Calculated properties

With PBEsol, we obtain for the neutral N interstitial in tetragonal TiNbZn2 [No. 123] (relative to the pure elements, supercell of 32 atoms) an E_form of -1.89 eV.

With HSE06, we obtain for neutral antisite B on the Co sublattice (4-fold site) in orthorhombic Co5B2Si [No. 69] (relative to the pure elements, supercell of 32 atoms) (remark: doubtful: it includes the strain energy of another functional's geometry) an E_form of 1.75 eV.

Calculations on a neutral In monovacancy in cubic MgIr2In [No. 225] (relative to the pure elements, supercell of 32 atoms) with vdW-DF-C09 (remark: doubtful: it includes the strain energy of another functional's geometry) yield an E_form of 4.35 eV.

With r²SCAN, we obtain for a neutral Zr monovacancy (site 1 of 2) in tetragonal ordered Hf0.4Zr0.6N [No. 139] (relative to the pure elements, supercell of 50 atoms) an E_form of 2.13 eV.

With LDA, we obtain for neutral antisite S on the Pb sublattice in monoclinic PbSnSSe [No. 11] (relative to the pure elements, supercell of 32 atoms) (remark: doubtful: it includes the strain energy of another functional's geometry) an E_form of 2.19 eV.

Calculations on a neutral Ni-on-Al antisite in Hf4NiAl [P4/mcc] (24-atom cell, from the pure elements) with r²SCAN yield an E_form of 0.45 eV.

With MACE-MPA-0 (machine-learned potential), we obtain for a neutral N interstitial in Ca3LaSn12 [P4/mmm] (32-atom cell, from the pure elements) an E_form of 0.84 eV.

Calculations on a neutral Ir monovacancy in monoclinic IrGe2 [No. 12] (36-atom cell, Ge-rich growth conditions) with HSE06 (remark: doubtful: it includes the strain energy of another functional's geometry) yield an E_form of 1.18 eV.

Calculations on neutral interstitial As in orthorhombic In7P3As4 [No. 44] (relative to the pure elements, supercell of 28 atoms) with LDA (remark: doubtful: it includes the strain energy of another functional's geometry) yield an E_form of 2.34 eV.

With PET-OMat-S (machine-learned potential), we obtain for a neutral Pt monovacancy (next to 3 Pt) in orthorhombic Ba2Pt3Ga [No. 25] (relative to the pure elements, supercell of 24 atoms) an E_form of 0.97 eV.

With HSE06+D3(BJ), we obtain for a neutral Bi interstitial in YBiO2I2 [P4mm] (24-atom cell, from the pure elements) (remark: doubtful: it includes the strain energy of another functional's geometry) an E_form of 4.22 eV.

Calculations on a neutral Te vacancy (site 2 of 2) in Mg2Cd2SeTe3 [Pmm2] (32-atom cell, from the pure elements) with HSE06 yield an E_form of 3.02 eV.

Calculations on neutral antisite Zr on the Ge sublattice in orthorhombic ZrTiGeSi3 [No. 20] (relative to the pure elements, supercell of 36 atoms) with AM05 (remark: doubtful: it includes the strain energy of another functional's geometry) yield an E_form of 0.96 eV.

Calculations on neutral antisite Sc on the Li sublattice in orthorhombic LiSc2NbN4 [No. 42] (relative to the pure elements, supercell of 32 atoms) with r²SCAN (remark: doubtful) yield an E_form of -2.39 eV.

Calculations on neutral antisite Sc on the Rh sublattice in trigonal Sc3Rh2PdGa3 [No. 157] (relative to the pure elements, supercell of 27 atoms) with HSE06 (remark: doubtful: it includes the strain energy of another functional's geometry) yield an E_form of 2.69 eV.

Calculations on a neutral Sb monovacancy in rhombohedral Sc2SbTe [No. 166] (relative to the pure elements, supercell of 28 atoms) with HSE06 (remark: doubtful: it includes the strain energy of another functional's geometry) yield an E_form of 3.71 eV.